Simulation summary

- 2H-molybdenum disulphide (P63/mmc, #194), Al in an interstitial position: HSE06 hybrid DFT dNN(Al–S) at q = +3 2.39 angstrom, dNN(Al–S) at q = +1 2.43 angstrom
- 2H-tungsten disulphide, Al incorporated on the W sublattice: DD-RSH-CAM dNN(Al–S) at q = 0 2.40 angstrom, aluminum displacement from the lattice site in the 0 charge state 0.04 angstrom, dNN(Al–S) at q = -1 2.39 angstrom, aluminum displacement from the lattice site in the -1 charge state 0.02 angstrom, dNN(Al–S) at q = -2 2.37 angstrom, aluminum displacement from the lattice site in the -2 charge state 0.02 angstrom
- zinc-blende cadmium sulphide (F-43m, #216), Al in an interstitial position: HSE06 hybrid DFT (remark: this charge state isn't settled) dNN(Al–S) at q = +3 2.28 angstrom